Computed values

When P substituting for C, plus added H, near the SiO2/4H-SiC(11-20) interface (2.1 Å into the 4H-SiC from interface 1) is calculated with r2SCAN (remark: one site in one model; includes a wider rearrangement of the stack; not checked against measurements), the E_b (positive = bound) vs. H_i at 6.8 Å depth in 4H-SiC, E_F = E_VBM of 4H-SiC is 1.52 eV.